Computed values

With DFT (PBEsol), we obtain for Be2SSe (I-42d) an incompressibility of 88 GPa. With DFT (PBEsol), we obtain for MgSiSb2 (I-42d) an incompressibility of 47 GPa. With DFT (PBEsol), we obtain for Fe2OsP8Ru (No. 12) an incompressibility of 206 GPa. Calculations on ordered FeSi0.25Ge0.75 (No. 229) with DFT (PBEsol) yield an incompressibility of 221 GPa. With DFT (PBEsol), we obtain for BaSSe3Sr5Te2 (No. 8) an incompressibility of 41 GPa. With PET-MAD-S 1.6 (machine-learned potential), we obtain for CdP2Sr2 (No. 36) an incompressibility of 46 GPa. With HSE06 hybrid DFT, we obtain for La2O (P63mc) an incompressibility of 52 GPa. Calculations on CN5Nb4V2 (No. 156) with DFT (PBEsol) yield an incompressibility of 331 GPa. With PET-OMat-S (machine-learned potential), we obtain for Hf2N3V (No. 71) an incompressibility of 249 GPa. Calculations on L12 Ni3Pd (Pm-3m) with DFT (PBEsol) yield an incompressibility of 219 GPa. With DFT (PBEsol), we obtain for Cd2Mg2SeTe5Zn2 (No. 5) an incompressibility of 44 GPa. Calculations on Li2GeN2 (I4/mmm) with PET-OMat-S (machine-learned potential) yield an incompressibility of 44 GPa.